Calculated properties

ωB97M-V//r2SCAN+rVV10 run on amorphous SiO2 with an areal OH density of 4.1 groups/nm², reaction O-H* + SiH3(NMe2) → O-SiH3* + HNMe2 (first ligand exchange), 1.45 nm² cell (remark: r2SCAN+rVV10 missed its lab check on barriers; a lower path may exist; one patch of a glass that a learned potential made) finished: activation barrier (largest rise from a minimum to a saddle) = 0.19 eV, reverse barrier (largest rise from a minimum to a saddle) = 0.66 eV
r2SCAN+rVV10 run on (111) surface of silicon with one H atop every top-layer Si atom, etch step Cl2(g) → Cl (on a further Si) + Cl (on its neighbour Si), with the surface's Si-Si and Si-Si parted, and Si-H formed (the first reaction of Cl2 near the Si-Si back bond of (*Si)3SiH), 1.15 nm² cell (remark: this method missed its lab check on barriers; another bond may react more easily) finished: activation barrier (from the adsorbed state) = 0.56 eV, transition-state energy (relative to the separated reactants) = 0.33 eV, reverse barrier = 1.37 eV, overall barrier (largest rise from any state to a later one) = 0.56 eV
HSE06-D3(BJ)//r2SCAN+rVV10 with a ωB97M-V cluster correction run on H-terminated Ge(001)-(2×1) except at the reaction site, reaction SiH2CH3* + H* → SiH2* + CH4(g) (elimination from an adsorbed fragment; the group's CH3 leaves with the other site's H) at neighbouring atoms of two dimers in one row (Ge-SiH2CH3 and Ge-H), 2.56 nm² cell (remark: not checked against measurements; a lower path may exist; a spin crossing wasn't calculated; a state with two lone dangling bonds may have a lower, spin-polarized form) finished: activation barrier = 2.70 eV
HSE06-D3(BJ)//r2SCAN+rVV10 run on Si3N4 (amorphous, surface NH2: 4.3 nm⁻², surface NH: 4.3 nm⁻²), etch step (*N)2(*NH)Si(OH) + H2O(g) → (*N)2Si(OH)2···*NH2 (H2O adding across the Si-N back bond (to *NH)), at the Si that starts bonded to O at 1.64, N at 1.71, N at 1.79 and N at 1.86 Å, 1.16 nm² cell (remark: r2SCAN+rVV10 missed its lab check on barriers; its edge-sharing tetrahedra may be unusually reactive; one patch of a glass that a learned potential made; one site of one small amorphous model; other bonds change too; the surface is metastable, as it has a lower form) finished: activation barrier (from the adsorbed state) = 2.11 eV, transition-state energy (relative to the separated reactants) = 1.41 eV, reverse barrier = 2.49 eV